MoCo3Si5 (I-4m2); optB88-vdW; density of states N(E) averaged over approximately E_F ± 0.4 eV 0.305 states/eV per atom
monoclinic Cr3Ga4 (C2/m, monoclinic), vanadium substitutional on chromium (next to 5 Cr and 7 Ga), 1 in every 18 substituted; r2SCAN+rVV10; density of states N(E) averaged over approximately E_F ± 0.4 eV 0.635 states/eV per atom
CdC2O4 (P21/c), P substituting for C, 1 in 8; WC (remark: doubtful: it includes the strain energy of another functional's geometry); substitution energy E_sub 0.04 eV
La3Cu8Zn (P3m1), neutral Cu vacancy (next to 6 Cu, 5 La and 1 Zn), 36-atom cell; PBEsol; density of states N(E) averaged over approximately E_F ± 0.4 eV 0.581 states/eV per atom